Computed values

DFT-HSE06 predicts that Sc4Sb2PS [Cmmm] has a near-Fermi-level density of states (DOS, window half-width ≈ 0.4 eV) of 0.258 states/eV per atom, a Hill shear modulus of 52.10 GPa, a Young's modulus E in the Hill approximation of 129.2 GPa, an ω_max(Γ) of the simulation cell of 300.9 1/cm, an alloy formation enthalpy from the Cmmm parent compounds Sc₄Sb₃S and Sc₄P₃S of 86.61 meV per atom and a ν_VRH of 0.240.

MS0 gives tetragonal VAuAg₂S₄ [I4̄2m, tetragonal] a near-Fermi-level density of states (DOS, window half-width ≈ 0.4 eV) of 0.219 states/eV per atom.

DFT-r2SCAN gives rhombohedral SnVO₂ [R3̄m, rhombohedral] a near-Fermi-level density of states (DOS, window half-width ≈ 0.4 eV) of 0.414 states/eV per atom, a degree of spin polarisation around E_F of 78.42 % and a highest spin moment of any atom of 1.660 μB.

DFT (LDA) gives neutral antisite Hf on the Zr sublattice (Hf_Zr) in trigonal ZrHfSe₂Te₂ [P3̄m1, trigonal] (48-atom simulation cell) a near-Fermi-level density of states (DOS, window half-width ≈ 0.4 eV) of 0.238 states/eV per atom.

DFT-r2SCAN predicts that monoclinic InZr₄Hf [P2/m, monoclinic] has a near-Fermi-level density of states (DOS, window half-width ≈ 0.4 eV) of 1.077 states/eV per atom, a Hill shear modulus of 40.07 GPa, a Young's modulus E in the Hill approximation of 105.9 GPa, a ν_VRH of 0.321, a speed of sound (longitudinal, polycrystalline) of 4.344 km s⁻¹ and a polycrystalline transverse sound velocity of 2.230 km s⁻¹.

optB86b-vdW predicts that Zr substituting for Ti (15-fold site) in Ti3PtO [I4/mcm] (16.7% Zr) has a near-Fermi-level density of states (DOS, window half-width ≈ 0.4 eV) of 0.986 states/eV per atom.

DFT-PBEsol predicts that monoclinic Nb₂Ti₄CN₅ [C2/m, monoclinic] has a near-Fermi-level density of states (DOS, window half-width ≈ 0.4 eV) of 0.396 states/eV per atom, a Hill shear modulus of 193.4 GPa, a Young's modulus E in the Hill approximation of 479.2 GPa, a ν_VRH of 0.239, a speed of sound (longitudinal, polycrystalline) of 9.330 km s⁻¹ and a polycrystalline transverse sound velocity of 5.464 km s⁻¹.

DFT-HSE06 predicts that Na [Im-3m] (remark: doubtful) has a near-Fermi-level density of states (DOS, window half-width ≈ 0.4 eV) of 0.488 states/eV per atom.